When Sr3CaS3O in P4/mmm is calculated with r2SCAN meta-GGA (remark: doubtful: the cell and its end members may not have kept one structure), the energy of mixing from Sr3CaO4 and Sr3CaS4 in the Pm-3m structure is 177.8 meV/atom.